Computed values

- tetragonal RuRh3Pt4 [P4/mmm, #123], in the unit cell of RuRh3Al4: WC DOS within ~0.2 eV of EF 1.295 states/eV per atom
- tetragonal Hf2MoNi [P4/mmm, #123]: HSE06 hybrid DFT ΘD (elastic) 278.6 K